{"compound": "amorphous In-Ga-Zn oxide (In:Ga:Zn = 5:1:3)", "system": "O atom (of those within 4 Å) whose 1s level changes most at an O vacancy holding one H (charge +1)", "method": "HSE06 ΔSCF on r2SCAN geometries", "remark": "not checked against measurements; a learned potential made the glass; without the cell's charged background, about 0.2 eV higher per unit of positive charge; some sites aren't minima in HSE06; some sites include a lasting rearrangement of the glass", "mean shift in O 1s core-electron binding energy (ΔCEBE) across 18 sites, measured from the oxygen average in the defect-free film [eV]": 0.08, "ΔBE(O 1s) relative to the O mean in the defect-free film (min of 18 sites) [eV]": -0.75, "O 1s binding energy minus its mean over O atoms in the defect-free film, highest of 18 sites [eV]": 0.60, "ΔBE(O 1s) vs. the defect-free film's O mean, avg. of the 4 sites bonded to 3 In + 1 Zn [eV]": 0.06}
{"compound": "amorphous InZnO_x (In/Zn = 1/1)", "system": "O atom (neighbours In at 2.14 Å (which has 5 O), In at 2.15 Å (4 O), In at 2.16 Å (4 O); 1.53 Å from the defect) at an O vacancy (charge +2; the missing O was bonded to 4 In; nearest metals In at 1.7 Å, In at 2.5 Å, In at 2.7 Å, In at 2.7 Å and Zn at 3.5 Å)", "method": "LAK ΔSCF on r2SCAN geometries", "remark": "not checked against measurements; a learned potential made the glass; the structure isn't a minimum in HSE06; without the cell's charged background, about 0.2 eV higher per unit of positive charge", "O 1s BE shift vs. mean O BE of the defect-free film [eV]": 0.59}
{"compound": "hydroxylated hexagonal La2O3(0001), with 10.0 OH per nm²", "system": "surface O atom (bonded to 3 La, and to Al of the adsorbate; 0.8 Å below the adsorbate-free surface's top heavy atom) beside the adsorbed product of the step O-AlMe2* + H2O → O-AlMe(OH)* + CH4 (earlier: AlMe3 monomer binds at O-H and loses Me as CH4), coverage 0.83 per nm²", "method": "HSE06 ΔSCF on r2SCAN+rVV10 geometries", "remark": "its lab check passed, but had no case like this; one of several forms of this termination; the surface is metastable, as it has a lower form; the substrate's O line converged slowly; the product may have lower forms; a little less sure, as it converged slowly", "XPS chemical shift of O 1s from the substrate component [eV]": 0.82}
{"compound": "amorphous In-Ga-Zn-O (In:Ga:Zn = 1:3:2)", "system": "O atom (neighbours Ga at 1.82 Å (which has 3 O), Ga at 1.91 Å (4 O), Zn at 1.96 Å (4 O); 2.69 Å from the defect) at an O vacancy with one H 2.2 Å away (charge -1; as H on metal; the missing O was bonded to 3 Ga; the metals nearest to the vacant site are Ga at 1.6 Å, Ga at 1.6 Å, Ga at 2.5 Å, Ga at 3.2 Å and Ga at 3.3 Å)", "method": "r2SCAN ΔSCF", "remark": "not checked against measurements; a learned potential made the glass; metals trap two of the electrons, and in HSE06 such forms are almost never as stable as charge +1; without the cell's charged background, about 0.2 eV higher per unit of positive charge", "O 1s BE shift vs. mean O BE of the defect-free film [eV]": -0.56}
{"compound": "amorphous InZnO_x (In/Zn = 1/2)", "system": "O atom (of a hydroxyl; neighbours Zn at 2.11 Å (which has 5 O), Zn at 2.13 Å (4 O), In at 2.32 Å (5 O); H at 0.989 Å; 0.99 Å from the defect) at interstitial H (charge +1; as a hydroxyl; nearest metals Zn at 2.4 Å, Zn at 2.5 Å, Zn at 2.6 Å, In at 2.7 Å and Zn at 3.0 Å)", "method": "r2SCAN ΔSCF", "remark": "a learned potential made the glass; without the cell's charged background, about 0.2 eV higher per unit of positive charge", "O 1s BE shift vs. mean O BE of the defect-free film [eV]": 1.41}
{"compound": "amorphous InZnO_x (In/Zn = 2/1)", "system": "O atom (of a hydroxyl; neighbours Zn at 2.01 Å (which has 5 O), Zn at 2.15 Å (5 O), In at 2.19 Å (6 O); H at 0.965 Å; 0.96 Å from the defect) at interstitial H (charge -1; as a hydroxyl; nearest metals Zn at 2.4 Å, In at 2.5 Å, Zn at 2.8 Å, Zn at 2.8 Å and Zn at 2.9 Å)", "method": "LAK ΔSCF on r2SCAN geometries", "remark": "a learned potential made the glass; it may ionize in a larger cell; metals trap two of the electrons, and in HSE06 such forms are almost never as stable as charge +1; includes a lasting rearrangement of the glass; without the cell's charged background, about 0.2 eV higher per unit of positive charge", "O 1s BE shift vs. mean O BE of the defect-free film [eV]": 1.47}
{"compound": "amorphous In-Ga-Zn-O (In:Ga:Zn = 2:3:1)", "system": "O atom (neighbours Ga at 1.86 Å (which has 4 O), Zn at 2.15 Å (5 O), In at 2.19 Å (5 O), In at 2.23 Å (6 O); 3.33 Å from the defect) at an O vacancy (charge 0; the missing O was bonded to 2 In and 2 Ga; nearest metals Ga at 1.7 Å, In at 1.9 Å, Ga at 2.6 Å, In at 2.7 Å and Ga at 3.6 Å)", "method": "LAK ΔSCF on r2SCAN geometries", "remark": "not checked against measurements; a learned potential made the glass", "O 1s BE shift vs. mean O BE of the defect-free film [eV]": -0.61}
{"compound": "TiN(111)/orthorhombic Hf0.5Zr0.5O2/TiN(111) stack with 5.6 additional O atoms per nm²", "system": "added O atom (bonded to 1 Hf at 2.04 Å and 3 Ti at 2.13 to 2.15 Å; 1.2 Å outside the electrode's outer plane that the polarization points towards) at interstitial O (1.2 Å outside the electrode's outer plane that the polarization points towards) in a stack", "method": "PBEsol ΔSCF on r2SCAN geometries", "remark": "atoms' shifts narrowly missed their lab check; one small model of the interface; the oxide has a head-to-head domain wall; includes a wider rearrangement of the stack; atoms move off their sites; the shift's zero is unsure by a few tenths of an eV", "O 1s core-level binding-energy shift relative to the mean line 3 to 5.5 Å from the metal in the defect-free orthorhombic Hf0.5Zr0.5O2 [eV]": -0.35, "initial-state part of the O 1s shift (relative to the mean line 3 to 5.5 Å from the metal in the orthorhombic Hf0.5Zr0.5O2 without the defect) [eV]": 0.04, "final-state (screening) part of the O 1s shift (relative to the mean line 3 to 5.5 Å from the metal in the orthorhombic Hf0.5Zr0.5O2 without the defect) [eV]": -0.39}